DFT (r2SCAN) gives intermetallic Au₂AgIn [I4/mmm, tetragonal] a zz component of the Au electric-field-gradient tensor in its principal axis system of 4.79 ×10²¹ V/m², an asymmetry parameter η of the Au EFG tensor of 0.00, an Au quadrupolar coupling constant CQ (absolute value) of 63.3 MHz and a highest Au NQR frequency of 31.7 MHz.
DFT (r2SCAN) gives the 197Au Mössbauer spectrum of BaCaAu2Ge2 [P-3m1] an electric quadrupole splitting at the gold nucleus of 2.95 mm/s, a zz component of the Au electric-field-gradient tensor in its principal axis system of 27.8 ×10²¹ V/m² and an asymmetry parameter η of the Au EFG tensor of 0.00.